compound & symmetry & system & theory & remark & result \\
\hline
(010) Cu$_4$ZnAl surface & #12 & 7.0 Å thick film & r2SCAN & - & ⟨d$_{NN}$⟩ 2.512 Å; z$_{max}$ − z$_{min}$ of the slab's atomic positions 5.194 Å; separation of the closest pair of atoms 2.504 Å \\
(10$\bar{1}$0) CsVI$_3$ surface & #194 & 6.9 Å thick film & PBEsol & not the ground state & ionisation energy 2.94 eV \\
Ti$_2$CoGa & #123 & Ni substituting for Co, 1/8 substitution & r2SCAN & - & DOS within ~0.4 eV of E$_F$ 0.946 states/eV per atom \\
NaHgSe & #12 & - & LDA & - & electron effective mass m* 0.21 m_0 \\
(110) CaCuO$_2$ surface & #65 & 8.1 Å thick film & r2SCAN+D3(BJ)-ATM & - & surface energy γ 1.53 J/m2 \\
CaZnPtGe$_2$ & #119 & Cd substituting for Ca, 1/5 substitution & r2SCAN+SOC & doubtful: it includes the strain energy of another functional's geometry & energy of substitution 2.88 eV \\
Co$_2$AgAl$_2$ & #160 & neutral Al-on-Ag antisite defect, supercell size: 35 atoms, reference: pure elements & PBEsol & - & ΔE$_f$ -1.01 eV \\
AgCuO$_2$ & #194 & neutral O vacancy defect, 32-atom supercell & PBEsol+DMFT & - & maximum dynamically screened moment of a d shell in the paramagnetic state 0.725 Bohr magnetons; maximum short-time (τ = 0) d-shell moment 1.027 Bohr magnetons \\
YZrP$_2$ & #166 & - & r2SCAN & - & E$_{form}$ -1.71 eV per atom \\
AgCuSn & F-43m & In substituting for Ag, 1 in 8 & r2SCAN & - & DOS within ~0.4 eV of E$_F$ 0.356 states/eV per atom \\
MgCrF$_6$ & #149 & - & HSE06 & - & calculated VBM–CBM gap 2.94 eV \\
(010) Rh$_5$Cu surface & #12 & 7.5 Å thick film & HISS & - & DOS within ~0.2 eV of E$_F$ 0.804 states/eV per atom \\
stephanite (Ag$_5$SbS$_4$) & - & Ti substituting for Sb, 1/4 substitution & r2SCAN & - & net magnetic moment of the simulation cell (spin only) 1 Bohr magnetons; max. atomic spin moment m$_s$ 0.615 Bohr magnetons \\
Ca5AuSi2 & Fmmm & Bi substituting for Si, 1 in 8 & HSE06 & doubtful: the average over energy may be far from the value at the Fermi level itself, and can even change the other way & DOS within ~0.4 eV of E$_F$ 0.422 states/eV per atom \\
HgZn4SSe4 & R3m & P substituting for Se (site 1 of 4), 1 in 12 & r2SCAN & - & energy of substitution 1.89 eV \\
CaNiIn2 & Cmcm & (001) surface, 7.5 Å film & r2SCAN & - & surface energy γ 1.13 J/m2 \\